Relaxed structures from a DFT study of Zn on Ge's site at the Lomer edge dislocation in Ge (Fd-3m)

They can include metastable forms and reference structures, such as a clean host or a free molecule. Learned potentials proposed many of the starting structures, and made any amorphous part.

The defect in the dipole's cell (Ge559Zn, charge +2), relaxed in r2SCAN:
560
Lattice="19.962 -20.1924 -2.0262 19.9653 20.1924 1.9898 0 0 16.0607" pbc="T T T"
Ge 30.608 -4.738 -0.118
Ge 27.802 -0.567 -0.064
Ge 33.421 -0.566 -0.069
Ge 20.056 -18.04 -0.02
Ge 18.171 -16.55 -0.023
Ge 22.155 -16.595 -0.027
Ge 20.506 -12.272 -0.025
Ge 24.511 -12.27 -0.026
Ge 16.602 -12.213 -0.022
Ge 12.665 -12.09 -0.015
Ge 10.645 -10.768 -0.01
Ge 14.672 -10.768 -0.019
Ge 18.574 -10.794 -0.024
Ge 22.511 -10.817 -0.027
Ge 26.574 -10.841 -0.028
Ge 8.646 -6.778 -0.006
Ge 12.643 -6.776 -0.014
Ge 16.524 -6.608 -0.021
Ge 20.405 -6.484 -0.026
Ge 24.448 -6.438 -0.029
Ge 28.595 -6.291 -0.013
Ge 32.625 -6.29 -0.016
Ge 10.644 -5.48 -0.01
Ge 6.776 -5.268 -0.005
Ge 14.513 -5.267 -0.014
Ge 18.366 -5.052 -0.022
Ge 22.35 -5.026 -0.027
Ge 26.423 -4.946 -0.044
Ge 34.796 -4.946 -0.048
Ge 9.399 -1.314 -0.011
Ge 11.89 -1.315 -0.008
Ge 5.645 -0.822 -0.002
Ge 15.644 -0.821 -0.017
Ge 1.614 -0.744 0.001
Ge 19.679 -0.744 -0.02
Ge 23.727 -0.689 -0.028
Ge 37.495 -0.687 -0.036
Ge 30.612 -3.282 1.948
Ge 19.675 -19.446 1.984
Ge 22.346 -15.161 1.983
Ge 18.371 -15.135 1.986
Ge 20.404 -13.699 1.982
Ge 24.431 -13.738 1.981
Ge 16.524 -13.586 1.985
Ge 10.645 -9.431 1.997
Ge 14.671 -9.426 1.989
Ge 18.574 -9.397 1.984
Ge 22.515 -9.362 1.98
Ge 26.578 -9.345 1.986
Ge 30.61 -9.328 1.979
Ge 8.626 -8.109 2.001
Ge 12.663 -8.107 1.994
Ge 16.602 -7.98 1.988
Ge 20.503 -7.914 1.983
Ge 24.514 -7.911 1.977
Ge 28.578 -7.826 1.973
Ge 10.644 -4.179 1.997
Ge 6.873 -3.907 2.004
Ge 14.418 -3.906 1.992
Ge 18.169 -3.634 1.983
Ge 22.162 -3.591 1.979
Ge 26.287 -3.49 1.969
Ge 34.935 -3.491 1.968
Ge 8.872 -2.602 1.996
Ge 12.416 -2.604 2
Ge 5.192 -2.218 2.003
Ge 16.098 -2.216 1.992
Ge 20.058 -2.151 1.989
Ge 24.088 -2.107 1.981
Ge 37.132 -2.106 1.968
Ge 28.259 -1.964 1.961
Ge 32.962 -1.964 1.954
Ge 8.281 1.972 2.001
Ge 13.009 1.971 1.996
Ge 4.116 2.11 2.003
Ge 17.176 2.109 1.992
Ge 21.199 2.15 1.988
Ge 25.147 2.218 1.986
Ge 36.075 2.22 1.973
Ge 28.841 2.594 1.968
Ge 32.381 2.592 1.972
Ge 10.644 3.245 1.998
Ge 6.309 3.497 1.999
Ge 14.981 3.496 1.997
Ge 19.099 3.596 1.996
Ge 23.084 3.639 1.997
Ge 26.84 3.899 1.987
Ge 34.381 3.899 1.971
Ge 30.611 4.172 1.977
Ge 8.626 7.834 1.999
Ge 12.667 7.834 1.997
Ge 16.744 7.921 1.995
Ge 20.751 7.918 1.994
Ge 24.653 7.976 1.99
Ge 28.592 8.1 1.983
Ge 10.646 9.347 1.994
Ge 14.68 9.35 1.995
Ge 18.744 9.373 1.996
Ge 22.681 9.397 1.994
Ge 26.583 9.421 1.988
Ge 24.732 13.583 1.991
Ge 20.851 13.707 1.997
Ge 16.81 13.753 1.995
Ge 22.889 15.138 1.991
Ge 18.906 15.165 1.992
Ge 20.053 -18.042 3.995
Ge 18.166 -16.554 3.989
Ge 22.153 -16.596 3.988
Ge 20.506 -12.27 3.99
Ge 24.508 -12.275 3.991
Ge 16.602 -12.213 3.994
Ge 12.664 -12.09 4.001
Ge 10.645 -10.768 4.005
Ge 14.672 -10.768 3.996
Ge 18.573 -10.794 3.991
Ge 22.511 -10.817 3.988
Ge 26.571 -10.849 3.991
Ge 8.646 -6.778 4.009
Ge 12.643 -6.776 4.001
Ge 16.524 -6.608 3.994
Ge 20.405 -6.484 3.989
Ge 24.441 -6.446 3.986
Ge 28.568 -6.307 3.983
Ge 32.653 -6.308 3.98
Ge 10.643 -5.48 4.005
Ge 6.776 -5.268 4.01
Ge 14.514 -5.267 4.001
Ge 18.367 -5.052 3.994
Ge 22.35 -5.026 3.989
Ge 26.413 -4.948 3.983
Ge 34.806 -4.949 3.979
Ge 30.61 -4.763 3.981
Ge 9.399 -1.315 4.004
Ge 11.891 -1.315 4.007
Ge 5.643 -0.822 4.013
Ge 15.646 -0.822 3.998
Ge 1.609 -0.746 4.016
Ge 19.682 -0.746 3.994
Ge 23.731 -0.693 3.988
Ge 37.491 -0.692 3.98
Ge 27.837 -0.564 3.977
Ge 33.385 -0.563 3.973
Ge 7.868 0.556 4.007
Ge 13.421 0.556 4.003
Ge 3.761 0.692 4.009
Ge 17.529 0.693 4.002
Ge 21.579 0.745 3.998
Ge 25.615 0.823 3.994
Ge 35.607 0.824 3.976
Ge 29.364 1.312 3.983
Ge 31.857 1.312 3.985
Ge 10.646 4.78 4.006
Ge 6.443 4.959 4.007
Ge 14.849 4.958 4.004
Ge 18.909 5.03 4.002
Ge 22.885 5.054 4.001
Ge 26.741 5.261 3.992
Ge 34.48 5.263 3.979
Ge 30.612 5.472 3.985
Ge 8.596 6.314 4.006
Ge 12.694 6.313 4.004
Ge 16.822 6.453 4.004
Ge 20.851 6.49 4.004
Ge 24.731 6.604 3.999
Ge 28.612 6.77 3.991
Ge 32.61 6.772 3.982
Ge 14.678 10.847 4.008
Ge 18.742 10.827 4.003
Ge 22.681 10.794 4.002
Ge 26.584 10.763 3.996
Ge 24.654 12.21 3.997
Ge 16.742 12.279 3.999
Ge 20.752 12.276 4.002
Ge 12.677 12.367 3.995
Ge 19.095 16.601 4.002
Ge 23.087 16.556 4.002
Ge 21.199 18.041 3.995
Ge 19.675 -19.446 6.001
Ge 22.343 -15.164 5.998
Ge 18.371 -15.135 5.998
Ge 20.403 -13.7 5.995
Ge 24.427 -13.743 5.996
Ge 16.523 -13.586 6
Ge 10.645 -9.431 6.013
Ge 14.671 -9.426 6.004
Ge 18.575 -9.396 5.999
Ge 22.514 -9.364 5.997
Ge 26.579 -9.342 5.996
Ge 30.609 -9.331 5.994
Ge 8.626 -8.109 6.016
Ge 12.663 -8.107 6.009
Ge 16.602 -7.98 6.003
Ge 20.503 -7.914 5.998
Ge 24.513 -7.912 5.997
Ge 28.586 -7.818 5.996
Ge 10.644 -4.179 6.013
Ge 6.872 -3.907 6.019
Ge 14.418 -3.906 6.007
Ge 18.17 -3.635 5.999
Ge 22.163 -3.593 5.997
Ge 26.283 -3.493 5.995
Ge 34.939 -3.494 5.994
Ge 30.612 -3.25 5.994
Ge 8.872 -2.602 6.011
Ge 12.417 -2.604 6.015
Ge 5.191 -2.218 6.018
Ge 16.099 -2.216 6.008
Ge 20.059 -2.151 6.005
Ge 24.086 -2.106 6.001
Ge 37.133 -2.106 5.988
Ge 28.253 -1.964 5.997
Ge 32.968 -1.964 5.991
Ge 8.28 1.971 6.015
Ge 13.01 1.971 6.011
Ge 4.113 2.109 6.018
Ge 17.178 2.109 6.007
Ge 21.202 2.149 6.003
Ge 25.157 2.212 6.001
Ge 36.064 2.214 5.988
Ge 28.84 2.598 5.993
Ge 32.382 2.596 5.996
Ge 10.644 3.244 6.013
Ge 6.307 3.496 6.014
Ge 14.982 3.495 6.012
Ge 19.101 3.595 6.01
Ge 23.089 3.635 6.01
Ge 26.84 3.902 6.002
Ge 34.38 3.904 5.987
Ge 30.611 4.175 5.995
Ge 8.625 7.83 6.015
Ge 12.668 7.83 6.013
Ge 16.747 7.917 6.013
Ge 20.75 7.92 6.01
Ge 24.653 7.977 6.006
Ge 28.592 8.1 5.999
Ge 10.646 9.342 6.011
Ge 14.683 9.343 6.012
Ge 18.743 9.373 6.011
Ge 22.682 9.397 6.009
Ge 26.584 9.421 6.004
Ge 24.731 13.583 6.006
Ge 16.816 13.745 6.01
Ge 20.851 13.706 6.011
Ge 22.888 15.138 6.007
Ge 18.905 15.165 6.008
Ge 20.055 -18.042 8.012
Ge 22.153 -16.597 8.004
Ge 18.17 -16.55 8.002
Ge 20.505 -12.272 8.005
Ge 24.508 -12.274 8.002
Ge 16.602 -12.214 8.01
Ge 12.665 -12.09 8.017
Ge 10.645 -10.768 8.02
Ge 14.672 -10.768 8.011
Ge 18.573 -10.794 8.007
Ge 22.51 -10.818 8.005
Ge 26.571 -10.848 8.002
Ge 8.646 -6.778 8.024
Ge 12.643 -6.776 8.016
Ge 16.524 -6.608 8.009
Ge 20.405 -6.484 8.005
Ge 24.441 -6.446 8.005
Ge 28.567 -6.307 8.008
Ge 32.653 -6.308 8.006
Ge 10.643 -5.479 8.02
Ge 6.776 -5.268 8.025
Ge 14.514 -5.267 8.016
Ge 18.367 -5.052 8.01
Ge 22.35 -5.026 8.008
Ge 26.413 -4.949 8.01
Ge 34.806 -4.949 8.006
Ge 30.61 -4.763 8.008
Ge 9.399 -1.315 8.019
Ge 11.891 -1.315 8.022
Ge 5.643 -0.823 8.028
Ge 15.646 -0.822 8.014
Ge 1.609 -0.746 8.032
Ge 19.682 -0.746 8.011
Ge 23.731 -0.693 8.009
Ge 37.491 -0.692 8.001
Ge 27.837 -0.564 8.016
Ge 33.385 -0.563 8.012
Ge 7.868 0.556 8.023
Ge 13.421 0.556 8.019
Ge 3.761 0.692 8.024
Ge 17.529 0.693 8.017
Ge 21.579 0.746 8.015
Ge 25.616 0.823 8.012
Ge 35.607 0.824 7.995
Ge 29.364 1.312 8.004
Ge 31.857 1.312 8.006
Ge 10.646 4.778 8.021
Ge 6.442 4.957 8.022
Ge 14.85 4.956 8.019
Ge 18.911 5.027 8.017
Ge 22.885 5.054 8.013
Ge 26.741 5.261 8.01
Ge 34.48 5.262 7.998
Ge 30.612 5.472 8.004
Ge 8.596 6.311 8.022
Ge 12.694 6.31 8.02
Ge 16.825 6.448 8.018
Ge 20.851 6.49 8.017
Ge 24.731 6.604 8.015
Ge 28.612 6.77 8.007
Ge 32.609 6.772 7.998
Ge 14.678 10.85 8.019
Ge 18.742 10.826 8.019
Ge 22.681 10.794 8.017
Ge 26.584 10.763 8.011
Ge 24.654 12.21 8.012
Ge 16.743 12.279 8.019
Ge 20.751 12.277 8.018
Ge 12.67 12.374 8.019
Ge 19.095 16.599 8.019
Ge 23.086 16.556 8.017
Ge 21.198 18.041 8.01
Ge 19.678 -19.448 10.016
Ge 22.346 -15.162 10.013
Ge 18.37 -15.137 10.015
Ge 20.403 -13.701 10.012
Ge 24.43 -13.738 10.011
Ge 16.523 -13.587 10.016
Ge 10.645 -9.431 10.028
Ge 14.671 -9.426 10.019
Ge 18.574 -9.397 10.014
Ge 22.514 -9.363 10.012
Ge 26.578 -9.345 10.007
Ge 30.609 -9.328 10.01
Ge 8.625 -8.109 10.031
Ge 12.663 -8.107 10.024
Ge 16.601 -7.98 10.018
Ge 20.503 -7.914 10.014
Ge 24.514 -7.912 10.016
Ge 28.578 -7.825 10.019
Ge 10.644 -4.179 10.028
Ge 6.873 -3.907 10.034
Ge 14.418 -3.906 10.022
Ge 18.169 -3.634 10.014
Ge 22.163 -3.591 10.014
Ge 26.287 -3.49 10.021
Ge 34.935 -3.49 10.02
Ge 30.612 -3.282 10.041
Ge 8.872 -2.602 10.027
Ge 12.416 -2.604 10.03
Ge 5.192 -2.217 10.034
Ge 16.098 -2.216 10.023
Ge 20.058 -2.151 10.021
Ge 24.088 -2.107 10.021
Ge 37.132 -2.106 10.007
Ge 28.259 -1.964 10.034
Ge 32.962 -1.963 10.028
Ge 8.281 1.971 10.031
Ge 13.009 1.971 10.026
Ge 4.115 2.109 10.034
Ge 17.177 2.109 10.023
Ge 21.199 2.15 10.02
Ge 25.147 2.217 10.016
Ge 36.075 2.22 10.002
Ge 28.841 2.593 10.018
Ge 32.381 2.592 10.021
Ge 10.644 3.244 10.029
Ge 6.308 3.496 10.03
Ge 14.981 3.495 10.028
Ge 19.099 3.595 10.026
Ge 23.084 3.639 10.022
Ge 26.84 3.898 10.018
Ge 34.38 3.9 10.003
Ge 30.611 4.172 10.012
Ge 8.625 7.83 10.029
Ge 12.668 7.83 10.027
Ge 16.747 7.916 10.024
Ge 20.751 7.918 10.025
Ge 24.653 7.976 10.021
Ge 28.592 8.1 10.015
Ge 10.646 9.342 10.03
Ge 14.683 9.343 10.024
Ge 18.744 9.372 10.027
Ge 22.681 9.397 10.024
Ge 26.583 9.421 10.019
Ge 24.731 13.583 10.022
Ge 16.816 13.745 10.029
Ge 20.851 13.706 10.027
Ge 22.888 15.138 10.023
Ge 18.905 15.166 10.027
Ge 20.056 -18.04 12.026
Ge 18.167 -16.554 12.02
Ge 22.155 -16.596 12.019
Ge 20.505 -12.272 12.021
Ge 24.511 -12.27 12.02
Ge 16.602 -12.214 12.025
Ge 12.665 -12.09 12.031
Ge 10.645 -10.768 12.035
Ge 14.672 -10.768 12.027
Ge 18.574 -10.794 12.022
Ge 22.511 -10.817 12.02
Ge 26.574 -10.841 12.021
Ge 8.646 -6.778 12.039
Ge 12.643 -6.776 12.032
Ge 16.524 -6.608 12.024
Ge 20.405 -6.484 12.02
Ge 24.448 -6.438 12.021
Ge 28.595 -6.291 12.004
Ge 32.625 -6.291 12.002
Ge 10.643 -5.48 12.036
Ge 6.776 -5.268 12.04
Ge 14.513 -5.267 12.031
Ge 18.366 -5.052 12.025
Ge 22.35 -5.027 12.024
Ge 26.422 -4.945 12.036
Ge 34.796 -4.946 12.033
Ge 9.399 -1.315 12.034
Ge 11.89 -1.315 12.037
Ge 5.645 -0.822 12.043
Ge 15.643 -0.821 12.029
Ge 1.613 -0.744 12.047
Ge 19.678 -0.744 12.025
Ge 23.727 -0.689 12.025
Ge 37.495 -0.688 12.018
Ge 7.869 0.556 12.038
Ge 13.42 0.556 12.034
Ge 3.763 0.693 12.04
Ge 17.526 0.693 12.032
Ge 21.576 0.744 12.029
Ge 25.611 0.828 12.018
Ge 35.612 0.831 12.001
Ge 29.36 1.29 12.019
Ge 31.861 1.29 12.022
Ge 10.645 4.78 12.036
Ge 6.443 4.959 12.038
Ge 14.849 4.958 12.034
Ge 18.909 5.03 12.032
Ge 22.885 5.052 12.03
Ge 26.74 5.259 12.025
Ge 34.481 5.261 12.013
Ge 30.612 5.473 12.019
Ge 8.596 6.314 12.038
Ge 12.694 6.313 12.036
Ge 16.822 6.453 12.034
Ge 20.852 6.489 12.033
Ge 24.731 6.603 12.03
Ge 28.61 6.769 12.022
Ge 32.61 6.771 12.013
Ge 14.678 10.846 12.029
Ge 18.742 10.827 12.035
Ge 22.681 10.794 12.032
Ge 26.584 10.762 12.027
Ge 24.654 12.21 12.028
Ge 16.742 12.279 12.038
Ge 20.752 12.276 12.033
Ge 12.677 12.367 12.043
Ge 19.095 16.601 12.037
Ge 23.087 16.556 12.033
Ge 21.198 18.041 12.027
Ge 30.609 -4.738 12.106
Ge 27.802 -0.568 12.057
Ge 33.422 -0.565 12.053
Ge 19.679 -19.447 14.03
Ge 22.346 -15.161 14.028
Ge 18.371 -15.137 14.03
Ge 20.403 -13.701 14.027
Ge 24.431 -13.738 14.027
Ge 16.524 -13.587 14.03
Ge 10.645 -9.431 14.043
Ge 14.671 -9.426 14.034
Ge 18.575 -9.396 14.029
Ge 22.516 -9.362 14.027
Ge 26.587 -9.333 14.027
Ge 30.61 -9.317 14.025
Ge 8.625 -8.109 14.046
Ge 12.663 -8.107 14.039
Ge 16.602 -7.98 14.033
Ge 20.503 -7.914 14.029
Ge 24.514 -7.91 14.027
Ge 28.586 -7.802 14.026
Ge 10.644 -4.179 14.043
Ge 6.874 -3.907 14.049
Ge 14.416 -3.906 14.037
Ge 18.165 -3.634 14.029
Ge 22.153 -3.588 14.027
Ge 26.29 -3.446 14.025
Ge 34.932 -3.446 14.025
Zn 30.611 -3.172 14.025
Ge 8.873 -2.603 14.042
Ge 12.416 -2.604 14.045
Ge 5.195 -2.217 14.049
Ge 16.095 -2.216 14.038
Ge 20.051 -2.151 14.035
Ge 24.079 -2.114 14.031
Ge 37.141 -2.114 14.019
Ge 28.302 -1.99 14.029
Ge 32.918 -1.988 14.02
Ge 8.281 1.972 14.046
Ge 13.009 1.972 14.041
Ge 4.116 2.11 14.049
Ge 17.176 2.11 14.038
Ge 21.199 2.151 14.034
Ge 25.151 2.212 14.031
Ge 36.071 2.214 14.018
Ge 28.843 2.591 14.023
Ge 32.379 2.59 14.027
Ge 10.644 3.245 14.044
Ge 6.309 3.497 14.045
Ge 14.981 3.495 14.043
Ge 19.099 3.595 14.041
Ge 23.088 3.636 14.04
Ge 26.842 3.895 14.033
Ge 34.379 3.897 14.017
Ge 30.611 4.172 14.025
Ge 8.626 7.834 14.045
Ge 12.667 7.834 14.043
Ge 16.743 7.921 14.042
Ge 20.75 7.918 14.04
Ge 24.652 7.976 14.036
Ge 28.592 8.1 14.029
Ge 10.646 9.347 14.047
Ge 14.68 9.35 14.043
Ge 18.744 9.372 14.042
Ge 22.681 9.397 14.039
Ge 26.583 9.421 14.034
Ge 24.732 13.583 14.037
Ge 20.851 13.707 14.042
Ge 16.81 13.753 14.045
Ge 22.889 15.138 14.038
Ge 18.906 15.165 14.043
Ge 13.42 0.556 16.049
Ge 17.527 0.693 16.047
Ge 21.576 0.745 16.044
Ge 25.611 0.828 16.049
Ge 35.612 0.831 16.031
Ge 29.36 1.29 16.028
Ge 31.861 1.29 16.031
Ge 14.848 4.958 16.049
Ge 18.909 5.03 16.047
Ge 22.885 5.052 16.045
Ge 26.74 5.259 16.037
Ge 34.481 5.26 16.025
Ge 30.612 5.473 16.032
Ge 16.822 6.453 16.05
Ge 20.852 6.489 16.049
Ge 24.731 6.603 16.045
Ge 28.611 6.769 16.037
Ge 32.611 6.771 16.028
Ge 18.741 10.828 16.05
Ge 22.681 10.795 16.047
Ge 26.584 10.763 16.042
Ge 14.67 10.858 16.049
Ge 24.654 12.21 16.043
Ge 16.741 12.28 16.049
Ge 20.751 12.277 16.048
Ge 12.67 12.39 16.05
Ge 23.092 16.556 16.048
Ge 21.206 18.041 16.041
Ge 7.869 0.556 16.053
Ge 3.764 0.693 16.055
Ge 10.646 4.781 16.051
Ge 6.443 4.96 16.053
Ge 8.596 6.315 16.052
Ge 12.694 6.314 16.05
Ge 19.106 16.604 16.05
